Simulation summary

ωB97X-D3(BJ) gives the gas-phase ligand exchange MoF6 + AlI3 → MoF5I + AlFI2 a Mo–I internuclear separation for the new bond in the first-listed product of 2.58 Å, a Mayer bond order (MBO) of the newly formed Mo–I bond in the first product of 1.40, a Hirshfeld charge q(Mo) in the first product of 1.00 e, a new Al–F bond length in the second product of 1.64 Å, a Mayer bond order of the second product's new aluminum–fluorine bond of 1.14 and a Hirshfeld charge on Al in the second product of 0.50 e. DD-PBE0 gives N on O's site in amorphous InGaZnO4 of low density (5.53 g/cm³) (at an O site originally bonded to Ga at 1.86 Å, Zn at 1.94 Å, In at 2.32 Å, In at 2.40 Å) (remark: a learned potential made the glass; not checked against measurements, and a related check on crystals missed; one site in one model) a reaction energy ΔE for V_O (charge 0) + ½N2 → filled site (charge -1) with E_F at the conduction band minimum (negative if favourable) of -0.23 eV and a reaction energy ΔE for V_O (charge +2) + ½N2 → filled site (charge -1) with E_F at the conduction band minimum (negative if favourable) of -1.29 eV. r2SCAN-D4//rev-vdW-DF2 predicts that solid Zn(C11H22N2OPS)2 (C11H22N2OPS has SMILES CC(C)P([S-])(=NC(=O)N1CCCC1)C(C)C) (molecular crystal, space group P-1, 2 formula units per primitive cell) (remark: the same calculation in rev-vdW-DF2 missed its lab check on differences between like compounds; melting and decomposition are ignored; this method overstates metal-organics' vapor pressures, on average over tenfold; a very soft mode may overstate the entropy and pressure) has a log10 of the vapor pressure in Pa at 25 °C of -9.0, a log10 of the vapor pressure in Pa at 200 °C of 2.4, a log10 of the vapor pressure in Pa at 250 °C of 4.2, a log10 of the vapor pressure in Pa at 300 °C of 5.7 and an equilibrium sublimation temperature at p = 1 Torr of 467 K. PBE0-D3(BJ) gives gaseous [ZnH(vinyl)]2 a dipole moment of 1.64 D, an energy of the highest occupied molecular orbital of -7.54 eV, a computed HOMO-LUMO energy gap of 5.84 eV, a zero-point vibrational energy (ZPVE) of 254.3 kJ mol⁻¹, a standard absolute molar entropy, 298 K of 422 J/(mol K) and a harmonic wavenumber of the most intense infrared absorption of 1662 cm^-1. ωB97M-V//PBE0-D3(BJ) predicts that gaseous Ta(NMe2)2 has a ground-state spin multiplicity of 2. ωB97X-D3(BJ) predicts that gaseous MnCl3⁺ (sextet, rearranged, cation of: manganese trichloride) has a Mn-Cl distance (min.) of 2.115 Å. DFT (LDA) predicts that polar orthorhombic (Pca21) ZrO2 with V on 12.5% of the cation sites and N on 6.25% of the anion sites (stress-free, one quasi-random Zr28V4O60N4 cell) (remark: not checked against measurements; a more distorted form of the stress-free polar phase is lower) has a bulk modulus (Voigt–Reuss–Hill average) of 163 GPa and a shear modulus G (VRH) of 72 GPa. ωB97M-V/SMD//B3LYP-D4 gives aqueous-phase scission of the gallium–phosphorus bond in Ga(OH)2(H2O)-PH2 (a molecular model for GaP) by the OH⁻ ion (3 further explicit waters, etchant at 1 mol/L, an alternative to the lowest path found, hydrolysis) (remark: this method missed its lab check; the metal has fewer neighbors than in many solids, so may react far more easily than its film; the metal may hold too few waters; ωB97M-V's barriers on metals are below measured ones) a Δ‡G at 25 °C (greatest increase from the reactants or any preceding local minimum) of 108.2 kJ mol⁻¹. r2SCAN+rVV10 predicts that B2H6 on the fluorinated β-Ga2O3(010) surface carrying 2.9 terminal and 8.7 bridging F atoms per nm² (molecularly adsorbed at 0.73 per nm²) (remark: the surface is metastable, as it has a lower form) has a shortest bond from adsorbate H to surface Ga of 1.88 Å and a largest change in B-H bond length on adsorption of 0.037 Å. RPBE predicts that pseudomorphic Ta/Rh(110) (remark: the same calculation in r2SCAN+rVV10 missed its lab check on wetting) has a formation energy per atom of monolayer 1 relative to the unstrained bulk metal (negative = wetting) of -0.39 eV, a ΔE_f (ML 2) per atom vs. unstrained bulk metal of 0.35 eV, a ΔE_f (ML 3) per atom vs. unstrained bulk metal of 0.17 eV, a change in surface free energy from the first ML at 0 K, with the metal chemical potential set to the bulk metal of -0.60 J m-2, a first-layer binding energy per atom with respect to isolated gas-phase atoms (positive if bound) of 7.87 eV and an energy cost per atom of placing the first monolayer in the second layer, with the substrate's top layer above it of -1.06 eV. DFT (LDA) gives (Zn, Ge)-codoped w-AlN with Zn on 25% and Ge on 25% of cation sites (stress-free, Al24Zn12Ge12N48 SQS supercell, one configuration) (remark: the same calculation in r2SCAN+rVV10 missed its lab check) an ε_∞ perpendicular to c of 5.31 and an ε_∞ parallel to c of 5.53. DFT (PBEsol) predicts that a (001) superlattice of perovskite SrTiO3 and LaAlO3 (2 and 2 cation planes in turn, stress-free, space group P4bm, pseudocubic axes a ≤ b) (remark: the same calculation in PBEsol on the r2SCAN+rVV10 structure missed its lab check; its symmetry isn't settled) has an optical relative permittivity parallel to a of 5.43, a bb component of the electronic dielectric tensor of 5.43 and an optical dielectric constant along the c axis of 5.21. PBEsol + Boltzmann transport with electron-phonon scattering gives In (I4/mmm) (remark: the same calculation in r2SCAN missed its lab check on Hall coefficients for a constant mean free path; the functionals disagree on the Hall coefficient's sign) an ordinary low-field Hall coefficient R_H for B ∥ a at 295 K (negative for electrons) of -0.033 ×10⁻¹⁰ m³/C, a 295 K low-field ordinary Hall coefficient (B along c, electrons negative, holes positive) of 0.314 ×10⁻¹⁰ m³/C, an ordinary R_H at 295 K (low-field limit, directional average, negative if electron-like) of 0.083 ×10⁻¹⁰ m³/C and a phonon-limited Hall mobility at 295 K from direction-averaged transport coefficients of 1.2 cm²/(V s). hybrid DFT (HSE06) predicts that the O vacancy in polar orthorhombic HfO2 (Pca21) (ground-state structure at each charge state q) (remark: the supercell may bias an open shell's anisotropy; a charge isn't stable at this strain; not checked against measurements) has a ΔE_form (+2% biaxial strain, (001) plane, q = +1, E_F at VBM) of 42 meV. r2SCAN+rVV10 gives the reaction MoCl5 → MoCl4* + Cl* on amorphous SiO2 with 4.1 F per nm² (1.45 nm² cell) (remark: one patch of a glass that a learned potential made; the slab has a lower form) a Bader charge on the reacting Si atom in the transition state of 3.24 e, a Bader charge on the reacting O atom in the transition state of -1.48 e, a Bader charge on the reacting Mo atom in the transition state of 2.13 e and a Bader charge on the reacting Cl atom in the transition state of -0.56 e. r2SCAN-D4//ωB97X-D3(BJ) gives the gas-phase dissociative ionization e⁻ + SiMe2(SH) → SiMe2 + SH⁺ + 2 e⁻ (remark: not checked against measurements) a thermodynamic threshold energy at 0 K of 13.51 eV. harmonic transition-state theory on optB88-vdW//rev-vdW-DF2 gives the reaction CH3CH2CH2* → CH3CHCH2* + H* on Cu(111) (remark: the same calculation in rev-vdW-DF2 missed its lab check on barriers) a log10 k_f(200 °C) in s⁻¹ of 6.5, a log10 k_f(300 °C) in s⁻¹ of 7.6, a log10 k_f(400 °C) in s⁻¹ of 8.3 and a log10 k_b (s⁻¹ per site, unit coverages) at 300 °C of 6.8. transition-state theory on rev-vdW-DF2//r2SCAN+rVV10 predicts that the reaction MoCl5 → MoCl4* + Cl* at a full inhibitor layer of butylphosphonic acid (bound by BuPO3H2 → PC4H10O3* + ½ H2; 5.7 per nm²), less one molecule per cell, on bare Ru(0001) (1.57 nm² cell, gas at 10 Pa) (remark: not checked against measurements; each molecule is taken to wait as the bound ion; from a constrained structure, not a true saddle; includes a rearrangement of the surface; other bonds change too; the adsorbed precursor is ionized, so this holds only at about one per cell; the inhibitors move aside, over an unknown barrier; the reference layer relaxed to a lower form; the top may be a constrained point on the way into the layer; with estimated vibrations) has a decadic logarithm of the rate coefficient in s⁻¹ for reaction out of the adsorbed state at 400 °C of -6.0. LAK predicts that half-Heusler MgPdSb (relaxed using the r2SCAN functional) has a v_F (Fermi-surface average) of 9.29 ×10⁵ m/s. DFT (r2SCAN) gives a Si dangling bond (backed by two N and one O) with added OH near the interface of Si4O5N2 on Si(001) (4.1 Å from interface 1 on the amorphous Si4O5N2 side) (remark: one site in one model; the site was built around H, so may be tight; a lower structure may be missing; not checked against measurements) a passivation reaction energy (negative if exothermic) exchanging atoms with O2 molecules and H2 molecules (Fermi level at mid-gap of Si) of -3.74 eV and a reaction energy ΔE of defect + H2O → passivated defect + 1/2 H2 (Fermi level at Si midgap, negative when exothermic) of -1.26 eV. ωB97X-D3(BJ) gives gaseous ZnFI (name: fluoroiodozinc) a net atomic charge of zinc in the Hirshfeld scheme of 0.56 e, a net atomic charge of fluorine in the Hirshfeld scheme of -0.37 e and a net atomic charge of iodine in the Hirshfeld scheme of -0.19 e. DFT (r2SCAN) gives Zn-site Cd at the (111) ISF in ZnTe (F-43m) (in the q = 0 charge state) (remark: not checked against measurements) a ΔE_seg (site adjacent to the fault plane, nearest position, negative = segregation favored) of -0.023 eV and a change in fault energy per 1% of sites, estimated for a dilute random solid solution of -0.2 mJ/m². r2SCAN+rVV10//rev-vdW-DF2 predicts that H2 on δ-Ni2Si(100), Ni-terminated, in the b < a < c axis setting (remark: the same calculation in rev-vdW-DF2 missed its lab check on binding energies) has a ΔG_ads (harmonic approximation, 200 °C, 10 Pa) of 0.25 eV, a ΔG_ads (harmonic approximation, 300 °C, 10 Pa) of 0.44 eV and a ΔG_ads (harmonic approximation, 400 °C, 10 Pa) of 0.64 eV. rev-vdW-DF2 gives the SiBr3CH3/W(110) adsorption system (remark: this method missed its lab check on binding energies) a ΔG_ads (harmonic approximation, 200 °C, 10 Pa) of 0.33 eV, a ΔG_ads (harmonic approximation, 300 °C, 10 Pa) of 0.58 eV and a ΔG_ads (harmonic approximation, 400 °C, 10 Pa) of 0.83 eV. r2SCAN+rVV10//rev-vdW-DF2 predicts that the reaction SiH3Cl* → SiH2Cl* + H* on Si-terminated Mo5Si3(110) (remark: the same calculation in rev-vdW-DF2 missed its lab check; the barrier may be too low, as DFT didn't follow the whole path; it probably has a faster way to split) has an activation energy from the adsorbed reactant of 0.01 eV and a TS energy vs. gas-phase reactant of -1.42 eV. r2SCAN+rVV10//rev-vdW-DF2 gives *WOI3 → *WOI2 + *I on t-WSi2(112) (tetragonal phase, Si-terminated) (remark: the same calculation in rev-vdW-DF2 missed its lab check; the surface itself rearranges; the top lies below the separated reactants or products) an activation energy from the adsorbed reactant of -0.01 eV. hybrid DFT (HSE06) predicts that an H atom in an interstitial position near the boundary between orthorhombic Hf0.5Zr0.5O2(100) and amorphous Al2O3 (2.5 Å from interface 2 in a-Al2O3, bonded to 1 O for q = +1 and to 2 Al for q = -1) (remark: one site in one model) has a total spin magnetization in charge state +1 of 0.00 μB, a nearest-neighbour distance of the H atom (H–O), q = +1 of 0.984 Å and an IAO charge on the hydrogen atom (q = +1) of 0.38 e. scalar-relativistic r2SCAN predicts that an isolated pair of neutral Sr and Lu atoms (lowest electronic state found) has a ΔE from the lowest to the next-lowest electronic configuration found at R = 0.8 Å of 0.47 eV, a ΔE from the lowest to the next-lowest electronic configuration found at R = 0.9 Å of 0.38 eV, a ΔE from the lowest to the next-lowest electronic configuration found at R = 1 Å of 0.85 eV, a ΔE from the lowest to the next-lowest electronic configuration found at R = 1.1 Å of 0.61 eV, a ΔE from the lowest to the next-lowest electronic configuration found at R = 1.2 Å of 0.30 eV and a ΔE from the lowest to the next-lowest electronic configuration found at R = 1.3 Å of 0.27 eV. HISS predicts that a near-interface sulfur vacancy in the hBN/monolayer MoS2 heterostructure (1.5 Å into the monolayer MoS2 from interface 2, at a site bonded to 3 Mo, Fermi level at the VBM of monolayer MoS2, against orthorhombic S8) (remark: one site in one model; not converged with the cell's size; a broken-symmetry spin state; not checked against measurements) has an E_f (q = -1) of 4.41 eV. harmonic transition-state theory on rev-vdW-DF2 predicts that the dissociation step *Ir(CH2CHCH2)2 → *Ir(CH2CHCH2) + *CH2CHCH2 on the (110) facet of IrAl terminated by both Al and Ir (remark: this method missed its lab check on barriers; a bond is so stretched that an adsorbate may be little more than its pieces; no saddle, and the path may rise further) has a log10 k_f(200 °C) in s⁻¹ of 8.4, a log10 k_f(300 °C) in s⁻¹ of 9.2 and a log10 k_f(400 °C) in s⁻¹ of 9.7. hybrid DFT (HSE06) gives interstitial Ru in Si (charge -1, spin 1/2, about D2d symmetry, nucleus: Si with 4 Si at 2.35 to 2.36 Å, 4.51 Å from the atom with the most spin, mean of 8 alike) (remark: the isotropic part lacks core polarization) a weakest principal silicon-29 hyperfine coupling of -15.8 MHz, a median-magnitude eigenvalue of A(²⁹Si) of -16.6 MHz and a largest-magnitude principal value of the ²⁹Si hyperfine tensor of -20.4 MHz. DFT (r2SCAN) gives an O atom (neighbours Ga at 1.80 Å (which has 4 O), In at 2.11 Å (5 O), In at 2.17 Å (5 O); 1.6 Å from the defect) at an O vacancy (charge +2; the missing O was bonded to 2 In, 1 Ga and 1 Zn; nearest metals Zn at 2.0 Å, Ga at 2.4 Å, In at 2.4 Å, In at 2.4 Å and Zn at 3.2 Å) in amorphous In-Ga-Zn oxide (In:Ga:Zn = 2:1:2) (remark: such values missed their lab check; a learned potential made the glass; includes a lasting rearrangement of the glass) a ¹⁷O quadrupolar coupling constant C_Q of 3.90 MHz and an asymmetry η_Q of the quadrupole coupling tensor of 0.77.